DFT results

formula  space group  functional  heat of formation [eV atom⁻¹]
Tl4Pa3NbO12  Im-3m  DFT-r2SCAN  -2.8
rhombohedral Ba2La2CoTe2O12  R-3  r²SCAN+U  -2.5